DFT results

r2SCAN meta-GGA gives Cd4N2Te (R3) a density of 5.06 g/cm³, an energy above competing phases of 378 meV/atom and a cohesive energy of 2.09 eV/atom.